Simulation summary

formula, case, method, remark, defect formation energy E^f[X^q] for q = +1 [eV], defect formation energy E^f[X^q] for q = -1 [eV]
substitutional fluorine impurity (F_O) in an amorphous oxide of Ga and Zn in the atomic ratio 5:1, "site: O, original coordination: 3 Ga (1.79, 1.88, 1.91 Å), Fermi level: CBM, reference states: ½F₂ and ½O₂", DD-PBE0, a learned potential made the glass; not checked against measurements; one site in one model, 1.52, -0.84